## tetragonal (P42/nmc) HfO2 with Ce on 6.25% of the cation sites, clamped to the polar phase's (111) plane at +2% biaxial strain, in its own lowest orientation, one quasi-random Hf30Ce2O64 cell
PBEsol results
remark: the same calculation in r2SCAN+rVV10 missed its lab check; the tetragonal cell is distorted, and is tetragonal only on average
energy relative to the polar Pca21 film: 22.1 meV per formula unit

## substrate-free ZrO2 film 7 cation layers thick, cut parallel to the (001) plane of the tetragonal P42/nmc crystal, Miller indices referred to a 3.6 × 3.6 × 5.2 Å cell, clean surface
r2SCAN+rVV10 results
remark: not checked against measurements
spacing between cation layers 1 and 2 (counted from the surface, mean of both faces): 2.646 Å
spacing between cation layers 2 and 3 (counted from the surface, mean of both faces): 2.622 Å
spacing between cation layers 3 and 4 (counted from the surface, mean of both faces): 2.614 Å

## pair of neutral Sn and Cs atoms in vacuum, lowest-energy state found, with respect to the isolated atoms
scalar-relativistic Hartree-Fock results
remark: not checked against measurements
interaction energy (2.4 Å apart): 3.304 eV
interaction energy (2.6 Å apart): 1.556 eV
interaction energy (2.8 Å apart): 0.298 eV
interaction energy (3 Å apart): -0.455 eV

## rutile SnO2 [No. 136], Ga on the Sn site, ground-state configuration in each charge state
HSE06 results
remark: not checked against measurements
transition level above valence band (+1/0): 0.37 eV
pressure coefficient of the transition level's height above the valence band (+1/0): -9 meV/GPa
pressure coefficient of the transition level's depth below the conduction band (+1/0): 64 meV/GPa

## an O vacancy near the interface of HfO2 on Si(001), 0.3 Å into the amorphous HfO2 from interface 1, the upper (001) face of Si against HfO2, total charge 0, reaction: among the atoms of the O vacancy + H2, a step that breaks Si-H, Si-H and O-Hf and forms Si-H and Si-H
r2SCAN+rVV10 results
remark: one path at one site in one model; a more direct path may be much lower; not checked against measurements
energy of the transition state relative to the neutral site alone and H2 in the gas: 0.95 eV

## reaction Ti(N(CH3)2)3(NH2)(Cp)* → Ti(N(CH3)2)2(NH2)(Cp)* + N(CH3)2* on N/Ti-terminated TiN(100)
harmonic transition-state theory on rev-vdW-DF2 results
remark: this method missed its lab check on barriers
log10 of the forward rate constant in s⁻¹ (200 °C): 10.1
log10 of the forward rate constant in s⁻¹ (300 °C): 11.1
log10 of the forward rate constant in s⁻¹ (400 °C): 11.7
log10 of the backward rate constant in s⁻¹ (300 °C, per site at unit coverages): -1.9

## N on O's site near the interface of amorphous SiO2 on amorphous InGaZnO4 (model 2), 6.4 Å into the amorphous InGaZnO4 from interface 1
r2SCAN results
remark: one site in one model; the glass itself may hold the carrier; includes a wider rearrangement of the stack; an unsure charge correction; the same calculation in HSE06 missed its lab check
transition level above valence band of amorphous InGaZnO4 (+4/-1): 0.75 eV

## monoclinic HfO2 [P21/c], C on O's site next to S on O's site, charge -2, on the O site with 4 Hf at 2.14 to 2.25 Å and the O site with 3 Hf at 2.04 to 2.14 Å, atom: C with 4 Hf at 2.09 to 2.17 Å and 2 O at 2.61 to 2.69 Å, part of the defect
HSE06 ΔSCF on r2SCAN geometries results
remark: such values missed their lab check
core-level C 1s binding-energy shift (relative to interstitial C at charge +4): -12.46 eV